DFT results

We ran r²SCAN+rVV10 on polar orthorhombic (Pca21) HfO2 with Ca on 3.12% of the cation sites and compensating vacancies on 1.56% of the O sites ((111) film at +1% biaxial strain, one quasi-random Hf31CaO63 cell, uniform polarization reversal through the tetragonal structure) (remark: not checked against measurements; the tetragonal structure is no minimum here, so the path may pass by others) and found that its ferroelectric switching barrier is 61.1 meV per formula unit, its energy offset of the reversed-polarization state from the starting state, without dopant migration is 14.1 meV per formula unit, its Ps along c (ΔP/2) is 47.2 μC cm⁻² and its Ps along the film normal is 27.2 μC cm⁻². When wurtzite GaN doped with 25% Sc on the cation sites ((0001) film at +2% biaxial strain, one quasi-random Ga36Sc12N48 cell, lowest unconstrained path found for polarization reversal in 48 formula units) is calculated with GGA-PBEsol (remark: not checked against measurements), the ferroelectric switching barrier is 78.5 meV per formula unit. When ZrO2:(Ga,Ta) in the polar Pca2₁ phase, on 3.12% and 3.12% of cation sites respectively (stress-free, one quasi-random Zr30GaTaO64 cell, uniform polarization reversal through the tetragonal structure) is calculated with r²SCAN (remark: not checked against measurements), the ferroelectric switching barrier is 28.4 meV per formula unit, the energy offset of the reversed-polarization state from the starting state, without dopant migration is 0.3 meV per formula unit and the Ps along c (ΔP/2) is 48.8 μC cm⁻². When polar orthorhombic HfO2 containing Zr on 50% of the cation sites in a planar arrangement, adjacent cation planes normal to the b axis being filled in turn (stress-free, Hf16Zr16O64 cell, lowest unconstrained path found for polarization reversal in 32 formula units) is calculated with DFT-LDA (remark: not checked against measurements), the ferroelectric switching barrier is 58.0 meV per formula unit. When wurtzite AlN with La on 8.33% of the cation sites, with the dopants filling whole columns along c (stress-free, Al44La4N48 cell, lowest unconstrained path found for polarization reversal in 48 formula units) is calculated with HSE06 on r²SCAN+rVV10 geometries (remark: not checked against measurements), the ferroelectric switching barrier is 73.7 meV per formula unit. We ran r²SCAN on polar orthorhombic (Pca21) ZrO2 with Nd on 6.25% of the cation sites and compensating vacancies on 1.56% of the O sites (stress-free, one quasi-random Zr30Nd2O63 cell, uniform polarization reversal through the tetragonal structure) (remark: not checked against measurements) and found that its ferroelectric switching barrier is 39.9 meV per formula unit, its energy offset of the reversed-polarization state from the starting state, without dopant migration is 29.0 meV per formula unit and its Ps along c (ΔP/2) is 45.0 μC cm⁻². When wurtzite GaN with Mg on 8.33% of the cation sites and Hf on 8.33% of the cation sites (stress-free, one quasi-random Ga40Mg4Hf4N48 cell, lowest unconstrained path found for polarization reversal in 48 formula units) is calculated with HSE06 on r²SCAN+rVV10 geometries (remark: not checked against measurements), the ferroelectric switching barrier is 93.4 meV per formula unit. We ran RPA@r²SCAN on r²SCAN+rVV10 geometries on polar orthorhombic (Pca21) ZrO2 ((001) film at +3% biaxial strain, uniform polarization reversal with oxygen crossing the cation planes, through Pbcm) (remark: not checked against measurements) and found that its ferroelectric switching barrier is 149.8 meV per formula unit. When wurtzite AlN doped with 33.3% Gd on the cation sites ((0001) film at -1% biaxial strain, one quasi-random Al32Gd16N48 cell, uniform polarization reversal through the layered hexagonal structure) is calculated with GGA-PBEsol (remark: not checked against measurements), the ferroelectric switching barrier is 394.2 meV per formula unit and the energy offset of the reversed-polarization state from the starting state, without dopant migration is 3.1 meV per formula unit. When Hf-substituted wurtzite GaN (cation-site fraction 18.8%) with compensating cation vacancies (cation-site fraction 6.25%) (stress-free, one quasi-random Ga36Hf9N48 cell, lowest unconstrained path found for polarization reversal in 48 formula units) is calculated with HSE06 on r²SCAN+rVV10 geometries (remark: not checked against measurements), the ferroelectric switching barrier is 59.7 meV per formula unit. When polar orthorhombic (Pca21) Hf0.5Zr0.5O2 with Al on 6.25% of the cation sites and compensating vacancies on 1.56% of the O sites ((001) film at 0% biaxial strain, one quasi-random Hf15Zr15Al2O63 cell, uniform polarization reversal through the tetragonal structure) is calculated with r²SCAN (remark: not checked against measurements; the tetragonal structure is distorted), the ferroelectric switching barrier is 44.5 meV per formula unit, the energy offset of the reversed-polarization state from the starting state, without dopant migration is 36.1 meV per formula unit and the Ps along c (ΔP/2) is 41.0 μC cm⁻². When wurtzite Al0.75Sc0.25N with In on 2.08% of the cation sites (stress-free, one quasi-random Al35Sc12InN48 cell, uniform polarization reversal through the layered hexagonal structure) is calculated with DFT-LDA (remark: not checked against measurements), the ferroelectric switching barrier is 90.6 meV per formula unit, the energy offset of the reversed-polarization state from the starting state, without dopant migration is 6.6 meV per formula unit and the Ps along c (ΔP/2) is 117.7 μC cm⁻². We ran DFT-LDA on polar orthorhombic (Pca21) ZrO2 with Ca on 3.12% of the cation sites and Ta on 6.25% of the cation sites (stress-free, one quasi-random Zr29Ta2CaO64 cell, uniform polarization reversal with oxygen crossing the cation planes, through Pbcm) (remark: not checked against measurements) and found that its ferroelectric switching barrier is 130.7 meV per formula unit, its energy offset of the reversed-polarization state from the starting state, without dopant migration is 0.4 meV per formula unit and its Ps along c (ΔP/2) is 66.1 μC cm⁻². When polar orthorhombic (Pca21) Hf0.5Zr0.5O2 with Gd on 6.25% of the cation sites and compensating vacancies on 1.56% of the O sites ((001) film at +1% biaxial strain, one quasi-random Hf15Zr15Gd2O63 cell, uniform polarization reversal through the tetragonal structure) is calculated with r²SCAN+rVV10 (remark: not checked against measurements; the tetragonal structure is no minimum here, so the path may pass by others), the ferroelectric switching barrier is 52.6 meV per formula unit, the energy offset of the reversed-polarization state from the starting state, without dopant migration is 20.5 meV per formula unit and the Ps along c (ΔP/2) is 45.4 μC cm⁻². We ran DFT-LDA on polar orthorhombic (Pca21) HfO2 with Ba on 3.12% of the cation sites and compensating vacancies on 1.56% of the O sites (stress-free, one quasi-random Hf31BaO63 cell, uniform polarization reversal with oxygen crossing the cation planes, through Pbcm) (remark: not checked against measurements) and found that its ferroelectric switching barrier is 154.3 meV per formula unit, its energy offset of the reversed-polarization state from the starting state, without dopant migration is -0.2 meV per formula unit and its Ps along c (ΔP/2) is 64.4 μC cm⁻². When polar orthorhombic (Pca21) Hf0.5Zr0.5O2 ((001) film at -2% biaxial strain, one quasi-random Hf16Zr16O64 cell, uniform polarization reversal with the polar and spacer layers swapping roles) is calculated with DFT-LDA (remark: not checked against measurements), the ferroelectric switching barrier is 57.0 meV per formula unit and the Ps along c (ΔP/2) is 62.1 μC cm⁻². We ran DFT-LDA on AlN (wurtzite), Mg content 16.7% and Zr content 16.7% of cation sites (stress-free, one quasi-random Al32Mg8Zr8N48 cell, lowest unconstrained path found for polarization reversal in 48 formula units) (remark: not checked against measurements) and found that its ferroelectric switching barrier is 58.9 meV per formula unit. When polar orthorhombic (Pca21) HfO2 with Te on 3.12% of the cation sites (stress-free, one quasi-random Hf31TeO64 cell, uniform polarization reversal with the polar and spacer layers swapping roles) is calculated with DFT-LDA (remark: not checked against measurements), the ferroelectric switching barrier is 132.2 meV per formula unit, the energy offset of the reversed-polarization state from the starting state, without dopant migration is 0.0 meV per formula unit and the Ps along c (ΔP/2) is 54.8 μC cm⁻². When o-ZrO2 (Pca21) with 6.25 cation % Sr filled layer by layer into adjacent cation planes stacked along [001] and compensating vacancies at 3.12% of the O positions (stress-free, Zr30Sr2O62 cell, lowest unconstrained path found for polarization reversal in 32 formula units) is calculated with HSE06 on r²SCAN+rVV10 geometries (remark: not checked against measurements), the ferroelectric switching barrier is 63.3 meV per formula unit. When AlN (wurtzite), Mg content 8.33% and Ti content 8.33% of cation sites ((0001) film at 0% biaxial strain, one quasi-random Al40Mg4Ti4N48 cell, lowest unconstrained path found for polarization reversal in 48 formula units) is calculated with HSE06 on r²SCAN+rVV10 geometries (remark: not checked against measurements), the ferroelectric switching barrier is 76.2 meV per formula unit. When wurtzite AlN doped with 33.3% In on the cation sites ((0001) film at +3% biaxial strain, one quasi-random Al32In16N48 cell, uniform polarization reversal through the layered hexagonal structure) is calculated with r²SCAN+rVV10 (remark: not checked against measurements), the ferroelectric switching barrier is 333.5 meV per formula unit, the energy offset of the reversed-polarization state from the starting state, without dopant migration is -0.1 meV per formula unit and the Ps along c (ΔP/2) is 112.5 μC cm⁻². When polar o-HfO2 with 3.12% of the cations replaced by Sr and 1.56% of the O sites left vacant as compensation ((001) film at 0% biaxial strain, one quasi-random Hf31SrO63 cell, uniform polarization reversal with the polar and spacer layers swapping roles) is calculated with HSE06 on r²SCAN+rVV10 geometries (remark: not checked against measurements; the band's highest image may be no saddle), the ferroelectric switching barrier is 70.2 meV per formula unit. We ran r²SCAN on polar o-HfO2 with 6.25% of the cations replaced by Pb and 3.12% of the O sites left vacant as compensation (stress-free, one quasi-random Hf30Pb2O62 cell, lowest unconstrained path found for polarization reversal in 32 formula units) (remark: not checked against measurements) and found that its ferroelectric switching barrier is 35.9 meV per formula unit. We ran GGA-PBEsol on polar o-HfO2 with 3.12% of the cations replaced by Mg and 1.56% of the O sites left vacant as compensation ((001) film at -1% biaxial strain, one quasi-random Hf31MgO63 cell, lowest unconstrained path found for polarization reversal in 32 formula units) (remark: not checked against measurements; the path passes a structure below both polar states) and found that its ferroelectric switching barrier is 29.9 meV per formula unit. When wurtzite AlN with Sc on 33.3% of the cation sites (stress-free, one quasi-random Al32Sc16N48 cell, lowest unconstrained path found for polarization reversal in 48 formula units) is calculated with DFT-LDA (remark: not checked against measurements), the ferroelectric switching barrier is 56.8 meV per formula unit. We ran r²SCAN on polar orthorhombic (Pca21) HfO2 with Si on 6.25% of the cation sites, with the dopants filling adjacent cation planes in turn, normal to the polar phase's c axis (stress-free, Hf30Si2O64 cell, uniform polarization reversal with oxygen crossing the cation planes, through Pbcm) (remark: not checked against measurements) and found that its ferroelectric switching barrier is 219.9 meV per formula unit, its energy offset of the reversed-polarization state from the starting state, without dopant migration is 0.1 meV per formula unit and its Ps along c (ΔP/2) is 77.7 μC cm⁻². We ran r²SCAN+rVV10 on polar orthorhombic (Pca21) Hf0.5Zr0.5O2 with La on 6.25% of the cation sites and compensating vacancies on 1.56% of the O sites ((001) film at +2% biaxial strain, one quasi-random Hf15Zr15La2O63 cell, lowest unconstrained path found for polarization reversal in 32 formula units) (remark: not checked against measurements) and found that its ferroelectric switching barrier is 38.8 meV per formula unit. When AlN (wurtzite), Mg content 16.7% and Ta content 8.33% of cation sites ((0001) film at -3% biaxial strain, one quasi-random Al36Mg8Ta4N48 cell, uniform polarization reversal through the layered hexagonal structure) is calculated with GGA-PBEsol (remark: not checked against measurements), the ferroelectric switching barrier is 526.1 meV per formula unit, the energy offset of the reversed-polarization state from the starting state, without dopant migration is 6.1 meV per formula unit and the Ps along c (ΔP/2) is 141.9 μC cm⁻². When polar o-Hf0.5Zr0.5O2 with 3.12% of the cations replaced by Ti (stress-free, one quasi-random Zr16Hf15TiO64 cell, uniform polarization reversal through the tetragonal structure) is calculated with DFT-LDA (remark: not checked against measurements), the ferroelectric switching barrier is 53.7 meV per formula unit, the energy offset of the reversed-polarization state from the starting state, without dopant migration is -0.2 meV per formula unit and the Ps along c (ΔP/2) is 57.0 μC cm⁻². When polar o-HfO2 with 6.25% of the cations replaced by Al and 1.56% of the O sites left vacant as compensation ((111) film at -1% biaxial strain, one quasi-random Hf30Al2O63 cell, uniform polarization reversal with the polar and spacer layers swapping roles) is calculated with HSE06 on r²SCAN+rVV10 geometries (remark: not checked against measurements; may be too low, as this method's own top may lie elsewhere; another path to the same state is lower), the ferroelectric switching barrier is 30.2 meV per formula unit. We ran GGA-PBEsol on polar o-Hf0.5Zr0.5O2 with 6.25% of the cations replaced by Ce ((001) film at -1% biaxial strain, one quasi-random Hf15Zr15Ce2O64 cell, lowest unconstrained path found for polarization reversal in 32 formula units) (remark: not checked against measurements) and found that its ferroelectric switching barrier is 33.9 meV per formula unit. When gadolinium- and silicon-doped Pca2_1 HfO2 with the two dopants on 6.25% and 3.12% of the cation sites respectively and 1.56% of the O sites vacant for charge compensation (stress-free, one quasi-random Hf29Gd2SiO63 cell, uniform polarization reversal with oxygen crossing the cation planes, through Pbcm) is calculated with GGA-PBEsol (remark: not checked against measurements), the ferroelectric switching barrier is 144.3 meV per formula unit, the energy offset of the reversed-polarization state from the starting state, without dopant migration is 10.9 meV per formula unit and the Ps along c (ΔP/2) is 70.3 μC cm⁻².